## Ge-site-doped SiGe (F-43m) with 2.2×10²⁰ Ga atoms per cm³ (0.926% of that sublattice), ordered alloy, periodic array of neutral dopants, at the undoped r2SCAN lattice, no spin-orbit coupling
r²SCAN results
remark: not checked against measurements
band velocity relative to the undoped band's (corrected for the array's band folding, at the Fermi surface): 0.99
spectral weight kept by the unfolded band (at the Fermi surface): 95 %
share of the band on Ga (at the Fermi surface): 1.7 %
share of the band on the replaced atom before doping (at the Fermi surface): 0.6 %

## one C atom replacing one Si atom 3.0 Å under the Si-terminated (111) face of NiSi2, C relaxes off the site
rev-vdW-DF2 results
remark: a whole plane shifted sideways, so it may depend on the slab's size
height of C above the clean surface's top atoms: -2.05 Å
displacement of C from the lattice site: 1.51 Å
distance from C to the nearest Si: 1.91 Å
distance from C to the nearest Ni: 1.98 Å
Bader charge of C: -1.80 e
largest displacement of a host atom: 0.56 Å

## reaction C6H6* → cyclo[CCHCHCHCHCH]* + H* on Si-terminated tetragonal MoSi2(112)
harmonic transition-state theory on rev-vdW-DF2 results
remark: this method missed its lab check on barriers
log10 of the forward rate constant in s⁻¹ (200 °C): 2.1
log10 of the forward rate constant in s⁻¹ (300 °C): 4.3
log10 of the forward rate constant in s⁻¹ (400 °C): 5.8
log10 of the backward rate constant in s⁻¹ (300 °C, per site at unit coverages): -0.5
log10 of the reaction probability per collision from the gas (300 °C): -5.6

## C interstitial at the asymmetric Σ23 (5 -14 3)/(-5 -13 6) grain boundary in bcc Mo (40.5° misorientation), site ranked 43 of 82 from the most stable by a learned potential, 0.66 solute atoms per nm²
r²SCAN results
remark: not checked against measurements
segregation energy from its most stable site in bulk Mo (negative if bound): -1.21 eV

## diamond cubic elemental silicon (Fd-3m, No. 227), Ti_i center, in its lowest form at each charge
DD-r2SCAN results
transition level above valence band (+2/+1): 0.06 eV
pressure coefficient of the transition level's height above the valence band (+2/+1): -11 meV/GPa
pressure coefficient of the transition level's depth below the conduction band (+2/+1): -6 meV/GPa
measured: Si (Fd-3m): defect level above the valence band 0.28 eV (for Ti, double donor, interstitial)

## gaseous ZnEt(NHMe), name: ethyl(methylamido)zinc
CCSD(T)//ωB97X-D3(BJ) results
remark: not checked against measurements
vertical ionization energy: 8.08 eV
adiabatic ionization energy: 7.86 eV

## free-standing (101) slab of tetragonal (P42/nmc) Hf0.5Zr0.5O2 with 2 cation layers, indexed on a 3.6 × 3.6 × 5.2 Å cell, Hf and Zr in alternate planes, with 4 H2O taken up on each face per 45 Å² cell
PBEsol on r2SCAN+rVV10 geometries results
remark: not checked against measurements; sensitive to the arrangement of H
magnitude of the difference between its faces' vacuum levels: 0.02 eV

## oxygen vacancy in amorphous indium–gallium oxide (In:Ga atomic ratio 1:5), 180-atom sample no. 2, Fermi level at the conduction band minimum, against ½O2
r²SCAN results
remark: a learned potential made the glass; not checked against measurements
formation energy at the most stable site (charge +2): 2.66 eV
formation energy at the most stable site (charge 0): 3.07 eV

## the gas-phase reaction CH3F → CHF + H2
CCSD(T)//ωB97M-V results
remark: the same calculation in ωB97M-V missed its lab check on main-group barriers
activation enthalpy at 298 K (one step): 402.0 kJ/mol

## the gas-phase dissociative ionization e⁻ + BMe3(NH3) → BMe2(NH3)⁺ + CH3 + 2 e⁻
CCSD(T)//ωB97X-D3(BJ) results
remark: not checked against measurements
thermochemical threshold energy at 0 K: 8.74 eV

## gas-phase bond fission of PF2Cl yielding PF2 + Cl
r2SCAN-D4//ωB97X-D3(BJ) results
remark: not checked against measurements
bond dissociation energy at 0 K: 3.68 eV

## bare Ru(0001), ordered monolayer of the carboxylic acid C13H26O2 (R-COOH → RCOO* + ½ H2, R = dodecyl), 3.97 molecules per nm², 1 per cell
rev-vdW-DF2 results
remark: not checked against measurements
reaction energy per molecule (from the uncoated surface and the gas, negative if favourable): -2.23 eV
reaction energy per area (from the uncoated surface and the gas, negative if favourable): -8.9 eV/nm²
work function of the uncoated surface: 5.34 eV